Task: estimate the LAK on r²SCAN geometries result for an O atom (bonded to 1 In, 1 Ga and 1 Zn; 3.23 Å from the defect) at an O vacancy holding one H (charge -1; as H on metal; the missing O was bonded to 3 In and 1 Ga; nearest metals Ga at 2.0 Å, In at 2.2 Å, In at 2.3 Å, In at 2.7 Å and In at 3.0 Å) in low-density a-InGaZnO₄ model with ρ = 5.53 g·cm⁻³ (remark: such values missed their lab check; a learned potential made the glass; metals trap two of the electrons, and in HSE06 such forms are almost never as stable as charge +1).
Answer: NQCC C_Q for ¹⁷O 3.83 MHz